Simulation summary

1. amorphous Sn64Zn25Ge11 oxide: r2SCAN+rVV10 (remark: a learned potential made the glass) Cahill minimum lattice thermal conductivity at 300 K 0.97 W m-1 K-1, κ_min (Cahill-Pohl, high-T limit) 1.1 W m-1 K-1, longitudinal wave velocity 5.14 km/s, transverse sound velocity 2.68 km/s
2. Sb₄₄Te₅₆ glass: r2SCAN+rVV10 (remark: a learned potential made the glass; its conductivities tend to be high) Cahill minimum lattice thermal conductivity at 300 K 0.23 W m-1 K-1, κ_min (Cahill-Pohl, high-T limit) 0.24 W m-1 K-1, longitudinal wave velocity 2.23 km/s, transverse sound velocity 1.17 km/s
3. (SnO₂)₀.₅₅₁(Ga₂O₃)₀.₂₃₂(In₂O₃)₀.₂₁₇ glass: r2SCAN+rVV10 (remark: a learned potential made the glass) Cahill minimum lattice thermal conductivity at 300 K 0.95 W m-1 K-1, κ_min (Cahill-Pohl, high-T limit) 1.1 W m-1 K-1, longitudinal wave velocity 5.21 km/s, transverse sound velocity 2.64 km/s
4. As₃₁Sb₂₆Se₁₈S₂₅ glass: r2SCAN+rVV10 (remark: a learned potential made the glass; its conductivities tend to be high) Cahill minimum lattice thermal conductivity at 300 K 0.31 W m-1 K-1, κ_min (Cahill-Pohl, high-T limit) 0.32 W m-1 K-1, longitudinal wave velocity 2.51 km/s, transverse sound velocity 1.38 km/s